Simulation summary

bare (100)-oriented MgO substrate, etch step CH3F(g) → CH3 (on 1 O) + F (on 1 Mg) (CH3F breaking its C-F bond), supercell cross-section 1.41 nm² by transition-state theory on HSE06-D3(BJ)//r²SCAN+rVV10 (remark: not checked against measurements) => common logarithm of the rate in s⁻¹ per empty site for crossing the barrier from the gas at 1 Torr and 25 °C -33.1, common logarithm of the rate in s⁻¹ per empty site for crossing the barrier from the gas at 1 Torr and 250 °C -17.8, common logarithm of the rate in s⁻¹ per empty site for crossing the barrier from the gas at 1 Torr and 600 °C -9.4, log₁₀ of the surface reaction rate constant k (s⁻¹) from the adsorbed state at 25 °C -29.2, log₁₀ of the surface reaction rate constant k (s⁻¹) from the adsorbed state at 250 °C -11.5, log₁₀ of the surface reaction rate constant k (s⁻¹) from the adsorbed state at 600 °C -2.1
F-terminated Si0.5Ge0.5(100)-(2×1) surface with one F per dimer atom, etch step (*Ge)(*Si)SiF2 + HF(g) → (*Si)SiF3 + *GeH (HF breaking the Si-Ge back bond; once the site has reacted with 1 F2), initial bond lengths of one Si at the site: Si–F 1.59 and 1.59 Å, Si–Si 2.34 Å, Si–Ge 2.38 Å, 1.22 nm² surface cell by transition-state theory on HSE06-D3(BJ)//r²SCAN+rVV10 (remark: r2SCAN+rVV10 missed its lab check on barriers; one random arrangement of the alloy) => log10 of the pseudo-first-order rate constant in s⁻¹ per free site, from the gas at 1 Torr and 25 °C -16.0, log10 of the pseudo-first-order rate constant in s⁻¹ per free site, from the gas at 1 Torr and 250 °C -8.2, log10 of the pseudo-first-order rate constant in s⁻¹ per free site, from the gas at 1 Torr and 600 °C -3.9, log10 k (k in s⁻¹) at 25 °C, starting from the adsorbed state -12.4, log10 k (k in s⁻¹) at 250 °C, starting from the adsorbed state -2.0, log10 k (k in s⁻¹) at 600 °C, starting from the adsorbed state 3.6